a C dangling bond (backed by three Si) near the interface of SiO2 on the polar faces of 4H-SiC (model 4), 0.8 Å into the 4H-SiC from interface 2, the C face, (000-1), of 4H-SiC against SiO2, total charge 0, reaction: C• + H2 → C-H + H by HISS (remark: one path at one site in one model; the same calculation in HSE06 missed its lab check) => energy of the initial state relative to the neutral dangling bond alone and H2 in the gas 0.27 eV, energy of the transition state relative to the neutral dangling bond alone and H2 in the gas 0.95 eV, energy of the final state relative to the neutral dangling bond alone and H2 in the gas 0.24 eV, reaction energy from separated reactants to separated products 0.08 eV
Si dangling bond (backed by three O) near the interface of SiO2 on Si(001) under 1.5% biaxial tension, 3.6 Å into the amorphous SiO2 from interface 2, total charge 0, reaction: Si• + H2 → Si-H + H by hybrid DFT (HSE06) (remark: one path at one site in one model; this method missed its lab check) => energy of the initial state relative to the neutral dangling bond alone and H2 in the gas 0.01 eV, energy of the transition state relative to the neutral dangling bond alone and H2 in the gas 0.48 eV, energy of the final state relative to the neutral dangling bond alone and H2 in the gas 0.33 eV, reaction energy from separated reactants to separated products 0.31 eV